First-principles data

When a C atom (in C2H5Zn; bonded to 2 H, C and Zn) of the adsorbed product of the step N-H* + ZnEt2 → N-ZnEt* + C2H6 on TiN(111) with NH adsorbed at 100% of the lattice positions that the next N atoms would occupy (surface coverage 1.08 nm⁻²) is calculated with r2SCAN ΔSCF on r2SCAN+rVV10 geometries (remark: not checked against measurements; an idealized termination; the product may have lower forms), the initial-state part of the C 1s shift (relative to C bonded to 2 H, C and Zn in gaseous ZnEt2, after adding the adsorbate-free surface's work function) is -0.87 eV.
When a C atom (in C12H10Co2O6; bonded to O, C and 2 Co) of reacted dicobalt hexacarbonyl tert-butylacetylene (rearranged) on pristine (-111) facet of m-HfO2 (surface coverage 0.76 nm⁻²) is calculated with r2SCAN ΔSCF on r2SCAN+rVV10 geometries (remark: not checked against measurements; other products may be lower), the initial-state part of the C 1s shift (relative to C bonded to O and Co in gaseous CCTBA, a mean over 6 such atoms) is 0.35 eV.